Calculated properties

Q: What does r2SCAN give for Ni3AgIn4 (Im-3m) (+2.25% shear strain between [001] and [110])?
A: The D(E) averaged from about 0.2 eV below to about 0.2 eV above E_F is 0.361 states/eV per atom, the energy difference ΔE with respect to the unstrained lattice is 1.182 meV per atom and the tangential stress is 1.136 GPa.

Q: What does PBEsol give for NbTiCrN3 (P3m1) (+2.25% biaxial strain in the (10-10) plane)?
A: The D(E) averaged from about 0.2 eV below to about 0.2 eV above E_F is 0.414 states/eV per atom, the DOS spin polarization near E_F is -5.54 %, the largest on-site spin moment is 2.035 μB, the energy difference ΔE with respect to the unstrained lattice is 14.93 meV per atom and the direction-averaged in-plane stress σ_ip (positive for tension) is 11.21 GPa.

Q: What does r2SCAN give for Pt2Cu4Al (R3m) (on the lattice of Ni2Cu4Al)?
A: The D(E) averaged from about 0.2 eV below to about 0.2 eV above E_F is 0.319 states/eV per atom.

Task: estimate the PBEsol result for Ni2CoHf3Si3 (P3m1) (+1.5% uniaxial strain along [0001]).
Answer: D(E) averaged from about 0.2 eV below to about 0.2 eV above E_F 0.627 states/eV per atom, energy difference ΔE with respect to the unstrained lattice 1.472 meV per atom and uniaxial stress (+ tensile, − compressive) 2.066 GPa

Q: What does r2SCAN give for Hf4AuGeC2 (P-6m2) (+1.5% biaxial strain in the (0001) plane)?
A: The D(E) averaged from about 0.2 eV below to about 0.2 eV above E_F is 0.426 states/eV per atom, the energy difference ΔE with respect to the unstrained lattice is 6.990 meV per atom and the direction-averaged in-plane stress σ_ip (positive for tension) is 4.500 GPa.

Task: estimate the v2-sregTM result for Mo5NbTi (Fmm2).
Answer: D(E) averaged from about 0.2 eV below to about 0.2 eV above E_F 0.837 states/eV per atom

Task: estimate the vdW-DF-cx result for AlNaSi (P4/nmm).
Answer: D(E) averaged from about 0.2 eV below to about 0.2 eV above E_F 0.140 states/eV per atom

Q: What does LDA give for OsTa5 (P4/mmm)?
A: The D(E) averaged from about 0.2 eV below to about 0.2 eV above E_F is 0.705 states/eV per atom.

Q: What does r2SCAN-L give for Al2Cu2Pd2TiZr (P-4m2) (+2.25% uniaxial strain along [001])?
A: The D(E) averaged from about 0.2 eV below to about 0.2 eV above E_F is 0.463 states/eV per atom, the energy difference ΔE with respect to the unstrained lattice is 1.694 meV per atom and the uniaxial stress (+ tensile, − compressive) is 1.265 GPa.

Q: What does TPSS give for AuNiAg2 (P4/mmm) (remark: doubtful: the average over energy may be far from the value at the Fermi level itself, and can even change the other way)?
A: The D(E) averaged from about 0.2 eV below to about 0.2 eV above E_F is 0.647 states/eV per atom.

Q: What does rSCAN give for RuB (P-6m2) (at 4.5 GPa)?
A: The D(E) averaged from about 0.2 eV below to about 0.2 eV above E_F is 0.263 states/eV per atom and the mean Fermi speed is 6.988 10⁵ m/s.

Task: estimate the r2SCAN result for Zr4PSe5 (C2/m).
Answer: D(E) averaged from about 0.2 eV below to about 0.2 eV above E_F 0.318 states/eV per atom

Task: estimate the vdW-DF-C09 result for Zn6Pd2Pt (C2/m) (-0.75% biaxial strain in the (001) plane).
Answer: D(E) averaged from about 0.2 eV below to about 0.2 eV above E_F 0.253 states/eV per atom

Q: What does MS-PBEl give for Ga4PtIrSr2 (Amm2) (-1.5% biaxial strain in the (001) plane)?
A: The D(E) averaged from about 0.2 eV below to about 0.2 eV above E_F is 0.447 states/eV per atom.

Q: What does PBEsol give for TiMo5Ge2 (P-4m2)?
A: The D(E) averaged from about 0.2 eV below to about 0.2 eV above E_F is 0.465 states/eV per atom.

Task: estimate the HSE06 result for PbIrTe4 (P2/m).
Answer: D(E) averaged from about 0.2 eV below to about 0.2 eV above E_F 0.332 states/eV per atom

Task: estimate the PBEsol result for NbSrB4 (P6/mmm).
Answer: D(E) averaged from about 0.2 eV below to about 0.2 eV above E_F 0.302 states/eV per atom, Hill shear modulus 172.8 GPa, Young's modulus E in the Hill approximation 393.9 GPa, elastic stiffness constant C11 459.2 GPa, elastic stiffness constant C12 47.88 GPa and elastic stiffness constant C13 68.92 GPa

Q: What does LDA give for Sc4PdCu2Ga (R-3m) (+1% biaxial strain in the (11-20) plane)?
A: The D(E) averaged from about 0.2 eV below to about 0.2 eV above E_F is 0.777 states/eV per atom.

Q: What does OFR2 give for PdTa (P4/mmm)?
A: The D(E) averaged from about 0.2 eV below to about 0.2 eV above E_F is 0.749 states/eV per atom and the mean Fermi speed is 5.360 10⁵ m/s.

Q: What does r2SCAN give for α-AuTi?
A: The D(E) averaged from about 0.2 eV below to about 0.2 eV above E_F is 0.504 states/eV per atom and the mean Fermi speed is 4.433 10⁵ m/s.

Q: What does r2SCAN give for Pt2Co3Mo3 (Pmm2)?
A: The D(E) averaged from about 0.2 eV below to about 0.2 eV above E_F is 0.809 states/eV per atom, the DOS spin polarization near E_F is -25.44 % and the largest on-site spin moment is 2.046 μB.

Q: What does r2SCAN give for PbZn2Au (P4/mmm)?
A: The D(E) averaged from about 0.2 eV below to about 0.2 eV above E_F is 0.347 states/eV per atom and the mean Fermi speed is 10.82 10⁵ m/s.

Q: What does PBEsol give for TaPdHg2 (P4/mmm)?
A: The D(E) averaged from about 0.2 eV below to about 0.2 eV above E_F is 1.069 states/eV per atom and the mean Fermi speed is 3.161 10⁵ m/s.

Q: What does rev-vdW-DF2 give for Zr3Rh2PdAlIn2 (Amm2) (+2% biaxial strain in the (001) plane)?
A: The D(E) averaged from about 0.2 eV below to about 0.2 eV above E_F is 0.551 states/eV per atom.